Calculated properties

crystal	space group	case	functional	remark	result
Ga2P3O9F3	P63/m	at 300 K	r²SCAN	-	heat-carrier mean free path (median) 14 nm; median phonon scattering time for heat-carrying modes 5.1 ps
Zr10Ir3Pt3	P-62m	-	r²SCAN	-	G-modulus 48.4 GPa; Young's modulus (Y) 132 GPa; elastic anisotropy index Aᵁ 0.10
barium tungsten oxide-II	-	yttrium substituting for barium (YBa), Wyckoff 4e, fractional coordinates (0.5, 0.56, 0.85), defect formation energy minimized over allowed chemical potentials	r2SCAN with HSE06 band edges	further charges may be stable	formation energy (charge +1, Fermi level at VBM) -2.77 eV; formation energy (charge 0, Fermi level at VBM) 1.33 eV
Cu3TaTe4	P-43m	-	GW (G₀W₀@r2SCAN)	-	calculated energy gap 1.88 eV
LaAg2As2	I4/mmm	-	r²SCAN	-	luminous transmittance of a 10 nm thick film 25 %
AuPd4Ti3	Pmma	-	r²SCAN	-	electric field gradient V_zz at Au -12.2 ×10²¹ V/m²; EFG asymmetry (Au) 0.59; size of the Au NMR quadrupolar coupling C_Q 161 MHz; highest ν_NQR(Au) 85.0 MHz
Al4Mn3Ni	Pmmm	-	r2SCAN+SOC	-	orbital moment per Ni atom (M ∥ a) 0.018 μ_B
SiO2(001) [P41212] with an orthorhombic Ni2Si(001) overlayer	-	-	r2SCAN+rVV10	this method failed a lab check: work of separation	interfacial work of separation 1.26 J m-2
Br6Cu2Rh	C2/m	-	r²SCAN	-	Curie point T_c 43 K; magnon stiffness 198 meV Å²; exchange stiffness 0.37 pJ/m
Sr3Co(CN)3	P63/m	at 300 K	r²SCAN	-	median group velocity of heat-carrying phonons along the direction of lowest thermal conductivity 1.8 km s⁻¹; median τ_ph (heat carriers, lowest-κ direction) 10 ps
θ-aluminum(III) oxide	C2/m	vacancy-mediated nitrogen diffusion on the oxygen sublattice, charge state -1	r²SCAN	only the highest hops were relaxed with spin polarisation	migration energy along at least the [0 1 0] direction 4.52 eV
La2SiO5	C2/c	electrons	HSE06+SOC	-	S at carrier concentration 1e+21 cm⁻³ and T = 300 K 1 μV K⁻¹